DFT results

HSE06 gives the silver-vacancy pair (AgZn–VZn) in zinc monoxide (ZnO) (charge 0, spin 1/2, about Cs symmetry, nucleus: Zn with 4 O at 1.94 to 2.01 Å, 2.01 Å from the atom with the most spin) (remark: the isotropic part lacks core polarization) an isotropic hyperfine coupling constant of ⁶⁷Zn of -17.4 MHz and a Zn-67 anisotropic HFCC A_dip (A∥ = A_iso + 2A_dip) of -1.52 MHz.

PBEsol on HSE06 geometries gives the manganese-zinc pair (MnGa–ZnGa) in gallium mononitride (GaN) (charge +1, spin 1, about Cs symmetry, nucleus: Zn with 4 N at 1.99 to 2.18 Å, part of the defect, 3.24 Å from the atom with the most spin) (remark: the isotropic part lacks core polarization) an isotropic hyperfine coupling constant of ⁶⁷Zn of 2.30 MHz and a Zn-67 anisotropic HFCC A_dip (A∥ = A_iso + 2A_dip) of 0.51 MHz.

HSE06 predicts that a zinc dopant on a magnesium site (ZnMg) in magnesium monoxide (MgO) (charge +1, spin 1/2, about D2h symmetry, nucleus: Zn with 6 O at 2.02 to 2.13 Å, part of the defect, 2.02 Å from the atom with the most spin) (remark: the isotropic part lacks core polarization) has an isotropic hyperfine coupling constant of ⁶⁷Zn of -80.1 MHz and a Zn-67 anisotropic HFCC A_dip (A∥ = A_iso + 2A_dip) of 14.7 MHz.

HSE06 gives a zinc dopant on a titanium site (ZnTi) in rutile (titanium(IV) oxide) (charge -1, spin 1/2, about Cs symmetry, nucleus: Zn with 6 O at 2.05 to 2.11 Å, part of the defect, 2.11 Å from the atom with the most spin) (remark: this charge is never the stable one; the isotropic part lacks core polarization) an isotropic hyperfine coupling constant of ⁶⁷Zn of -9.97 MHz and a Zn-67 anisotropic HFCC A_dip (A∥ = A_iso + 2A_dip) of -0.54 MHz.

r2SCAN on HSE06 geometries gives the carbon-zinc pair (CAl–ZnAl) in alpha-aluminium oxide (No. 167) (charge +3, spin 3/2, about C3 symmetry, nucleus: Zn with 3 O at 1.88 Å, part of the defect, 5.19 Å from the atom with the most spin) (remark: a state with opposed spins is lower; the ground state is unsure; the isotropic part lacks core polarization) an isotropic hyperfine coupling constant of ⁶⁷Zn of 0.12 MHz and a Zn-67 anisotropic HFCC A_dip (A∥ = A_iso + 2A_dip) of 0.03 MHz.

HSE06 predicts that the aluminum-zinc pair (AlIn–ZnIn) in c-indium sesquioxide (charge 0, spin 1/2, on the In site with 6 O at a mean 2.18 Å and the In site with 6 O at a mean 2.19 Å, about C1 symmetry, nucleus: Zn with 4 O at 2.01 to 2.14 Å, part of the defect, 2.65 Å from the atom with the most spin) (remark: a lower, rearranged state exists; the isotropic part lacks core polarization) has an isotropic hyperfine coupling constant of ⁶⁷Zn of -16.6 MHz and a Zn-67 anisotropic HFCC A_dip (A∥ = A_iso + 2A_dip) of 1.03 MHz.

HSE06 gives the lithium-zinc pair (LiAl–ZnAl) in aluminium nitride (AlN) (charge 0, spin 3/2, about Cs symmetry, nucleus: Zn with 4 N at 1.98 to 2.04 Å, part of the defect, 3.78 Å from the atom with the most spin) (remark: the isotropic part lacks core polarization) an isotropic hyperfine coupling constant of ⁶⁷Zn of -11.0 MHz and a Zn-67 anisotropic HFCC A_dip (A∥ = A_iso + 2A_dip) of 2.26 MHz.

r2SCAN on HSE06 geometries gives a vacancy of O in InGaZnO4 (P2/m) (Ga and Zn ordered in rows, charge +1, spin 1/2, on the O site with 3 In and 1 Zn at a mean 2.12 Å, about Cs symmetry, nucleus: Zn with 4 O at 1.92 to 2.15 Å, 3.78 Å from the atom with the most spin) (remark: this charge is never the stable one; the isotropic part lacks core polarization) an isotropic hyperfine coupling constant of ⁶⁷Zn of 12.3 MHz and a Zn-67 anisotropic HFCC A_dip (A∥ = A_iso + 2A_dip) of 2.28 MHz.